According to LAK ΔSCF on r2SCAN geometries, a Zr atom (bonded to 7 O at 2.02 to 2.43 Å; 3.3 Å into the amorphous ZrO2 from the electrode's outer plane) in a stack of metal-insulator-metal stack (amorphous ZrO2, TiN(001) electrodes, O excess of 5.2 atoms/nm²) (remark: atoms' shifts narrowly missed their lab check; one small model of the interface; a final state screened by an electron from the metal, up to 1 eV under the poorly screened one; the oxide's binding energies are probably too high) has a difference of the Zr 3d binding energy from that of gaseous ZrF4 (the solid's counted from the Fermi level, and the gas's from the vacuum level) of -8.88 eV.